DFT results

compound & space group & theory & net magnetic moment μ [μB per atom] \\
\hline
AuCsH$_2$ & No. 140 & r2SCAN+rVV10 & 0.00 \\
Mg3InN & Pm-3m & r²SCAN & 0.00 \\
SrCdTl2 & P4/mmm & PBEsol & 0.00 \\
IrTe2 & Pa-3 & r²SCAN & 0.00 \\
Fe$_3$Nb$_3$C & No. 227 & r²SCAN & 0.88 \\
ScUB$_4$ & No. 191 & r²SCAN & 0.21 \\
TaSbO$_4$ & No. 2 & r²SCAN & 0.00 \\
ReMo$_2$V & No. 225 & r²SCAN & 0.00 \\